First-principles data

Formula; Case; Functional; Remark; Bader charge of O (ground state) [e]; Bader charge of O (with the core hole, counting its charge) [e]; Adsorbate's gain of Bader electrons with the core hole (which overstates the charge transfer)
amorphous HfO2 with 6.7 F per nm²; "O atom (bonded to H and C, and to Hf of the surface; donating an H bond to O) of intact adsorbed hexafluoroacetylacetone (enol), coverage 0.84 per nm²"; r²SCAN on r²SCAN+rVV10 geometries; "one small patch, and a learned potential made the glass; the surface is metastable, as it has a lower form; a bond of the surface opens"; -1.24; -0.76; 0.20